Calculated properties

Au₃Sn₂Sb₂ [#8]
functional: DFT (PBEsol)
computed VBM–CBM gap: 0.00 eV

MnCuZnAl [P4mm], at 8 GPa
functional: RPBE
magnetic moment: 0.60 Bohr magnetons per atom

AlBAs₂ [#156]
functional: DFT (PBEsol)
electronic density of states near the Fermi level (within about 0.4 eV): 0.287 states/eV per atom

Se [Pm-3m]
functional: DFT-LDA
relative energy vs. the C2/m polymorph: -3.08 meV atom⁻¹

SnPtCo₂O₄ [#12]
functional: PET-OMAD-S (machine-learned potential)
bulk modulus B: 207 GPa

Pt₂ZnSn [#216]
functional: DFT (PBEsol)
unit-cell parameter a: 6.389 Å
ρ: 14.63 g cm⁻³
mean nearest-neighbour distance: 2.766 Å
minimum first-shell distance around Sn: 2.766 Å
first-shell Sn bond distance (max.): 2.766 Å

VS₂ [#164], keeping the SnS₂ lattice
functional: PBE+D3(BJ)
remark: without LO-TO splitting
highest Γ-point phonon frequency: 251 1/cm

zinc-blende GaAs [#216]
functional: PBE0
computed Eg^dir: 1.447 eV
experiment: band gap = 1.42 eV (cubic, direct)